DFT results

At the r²SCAN level, Si at the Σ13 symmetric tilt grain boundary of fcc Al with boundary plane (510) and tilt axis [001] (one solute per 1.22 nm² of GB, occupying the most loosely packed Al site) (remark: this method missed its lab check; the solute relaxes over 1 Å off that site) shows a segregation energy from a substitutional site in bulk Al (negative if bound) of -0.09 eV.